Simulation summary

Formula & Case & Functional & Remark & Shortest Ta–O bond length [Å] & Longest Ta–O bond [Å] & Length of the Ta-O bond to the adsorbed species [Å] \\
\hline
a-Ta$_{2}$O$_{5}$ functionalized with OH at 4.7 groups/nm² & surface Ta atom (bonded to 5 O, and to O of the adsorbate; 1.9 Å below the adsorbate-free surface's top heavy atom) beside reacted acetic acid (split into C2H3O2 (on Ta) and H (on O)), coverage 0.79 per nm² & r²SCAN+rVV10 & one small patch, and a learned potential made the glass; the surface is metastable, as it has a lower form; other products may be lower & 1.90 & 2.08 & 2.06 \\